Computed values

At the transition-state theory on ωB97M-V//r²SCAN+rVV10 level, the reaction O-[C5H13O2Si]* + Hf(NMe2)4 → O-Hf(NMe2)3* + [C5H13O2Si]NMe2 (Hf(NMe2)4 = tetrakis(dimethylamido)hafnium) at a full inhibitor layer of trimethoxy(propyl)silane (bound by Si(nPr)(OMe)3 + H* → SiC5H13O2* + CH4O; 2.8 per nm²), less one molecule per cell, on amorphous SiO$_{2}$ with 4.1 OH per 100 Å² of surface (1.45 nm² surface unit cell, gas-phase pressure of 10 Pa) (remark: not checked against measurements; an unconfirmed saddle; one patch of a glass that a learned potential made; the slab has a lower form; with estimated vibrations) shows a log10 of the rate constant of the reaction from the adsorbed state in s⁻¹ (250 °C) of -6.9.